Calculated properties

FeTiSnO6 (P2/m, #10); r2SCAN+U+rVV10; FM stabilisation energy against the most favourable competing order -104 meV per magnetic atom
KBa2RuNb2O9 (P2/m, #10); DFT (r2SCAN); FM stabilisation energy against the most favourable competing order -6 meV per magnetic atom
Nd2CoMnO6 (P21/c); r2SCAN+U (remark: 4f moments left out); FM stabilisation energy against the most favourable competing order 14 meV per magnetic atom
NiN2O2F4 (C2/m, #12); r2SCAN+rVV10; FM stabilisation energy against the most favourable competing order -71 meV per magnetic atom
Mg7Sc5Ti6S24 (P-3m1, #164); DFT (r2SCAN) (remark: the magnetic order is undecided); FM stabilisation energy against the most favourable competing order -1 meV per magnetic atom
Co6NiPt (Fm-3m, #225); DFT (r2SCAN); FM stabilisation energy against the most favourable competing order 134 meV per magnetic atom
CrOsO4 (P2/c, #13); r2SCAN+U; FM stabilisation energy against the most favourable competing order -55.4 meV per magnetic atom
Ni3SnO5 (P-1, #2); r2SCAN+U+rVV10; FM stabilisation energy against the most favourable competing order -93 meV per magnetic atom